DFT results

1. the aqueous cleavage of the Si-O bond of Si(OSiH3)2(OH)-OSiH3 (a cluster model of SiO2) by NH3, 3 further explicit waters, etchant at 1 mol/L, associative path: PBE0-D3(BJ)/SMD//B3LYP-D4 (remark: this method missed its lab check) free energy of the pre-reaction complex with respect to the isolated reactants at 25 °C 3.4 kJ mol⁻¹, Gibbs energy of activation Δ‡G for TS1 measured from the isolated reactants (formation of the Si-N bond, 25 °C) 61.3 kJ mol⁻¹, ΔG(INT1, adduct) at 25 °C relative to separated reactants 46.4 kJ mol⁻¹, G_rel(TS2) at 25 °C (Si–O bond making, isolated reactants = 0) 89.3 kJ mol⁻¹, Gibbs free energy change from the separated reactants to the second intermediate, an adduct, at 25 °C 83.7 kJ mol⁻¹, Gibbs free energy of TS3 (2 H transfers) relative to the separated reactants at 25 °C 112.4 kJ mol⁻¹
2. aqueous cleavage of the Si-N bond of Si(OH)3-NH2 (a cluster model of silicon nitride) by acetic acid, 3 further explicit waters, etchant at 1 mol/L, associative path: PBE0-D3(BJ)/SMD//B3LYP-D4 (remark: this method missed its lab check) free energy of the pre-reaction complex with respect to the isolated reactants at 25 °C -3.0 kJ mol⁻¹, Gibbs energy of activation Δ‡G for TS1 measured from the isolated reactants (formation of the Si-O bond, 25 °C) 10.2 kJ mol⁻¹, G(adduct intermediate) − G(separated reactants) at 25 °C -14.7 kJ mol⁻¹, relative free energy of TS2 at 25 °C (Si-N cleavage, separated reactants taken as zero) 17.7 kJ mol⁻¹, relative free energy of the product complex (PC) at 25 °C, with the sum of the isolated reactants set to zero -19.3 kJ mol⁻¹
3. the aqueous cleavage of the Ge-H bond of Ge(SiH3)2(OH)-H (a cluster model of SiGe) by HF, 3 further explicit waters, etchant at 1 mol/L, associative path: r2SCAN-D4/SMD//B3LYP-D4 (remark: this method missed its lab check) free energy of the pre-reaction complex with respect to the isolated reactants at 25 °C 14.7 kJ mol⁻¹, relative Gibbs free energy of TS1 (Ge-F bond forming and 4 H transfers, 25 °C, separated reactants set to zero) 52.8 kJ mol⁻¹, G(adduct intermediate) − G(separated reactants) at 25 °C 11.7 kJ mol⁻¹, G_rel of TS2 (Ge-H scission, 4 H transfers, T = 25 °C, isolated reactants as zero) 104.7 kJ mol⁻¹, relative free energy of the product complex (PC) at 25 °C, with the sum of the isolated reactants set to zero -3.8 kJ mol⁻¹
4. the aqueous cleavage of the Ge-Sn bond of GeF3-SnH3 (a cluster model of GeSn) by OH⁻, 3 further explicit waters, etchant at 1 mol/L, associative path: LC-ωPBE-D3(BJ)/SMD//B3LYP-D4 (remark: this method missed its lab check) free energy of the pre-reaction complex with respect to the isolated reactants at 25 °C 38.4 kJ mol⁻¹, ΔG(INT1, adduct) at 25 °C relative to separated reactants -51.2 kJ mol⁻¹, Gibbs energy of the second transition state relative to the separated reactants (Ge-O forms and Ge-Sn breaks, 25 °C) 67.7 kJ/mol, ΔG(IM2) relative to isolated reactants (bond cleaved, new group on central atom, T = 25 °C) 54.1 kJ mol⁻¹, relative Gibbs energy of the third transition state (hydrogen transfer, 25 °C, separated reactants = 0) 63.8 kJ mol⁻¹, Gibbs free energy change ΔG from the free reactants to the 3rd intermediate (bond broken, central atom bearing a new group) at 25 °C 60.9 kJ mol⁻¹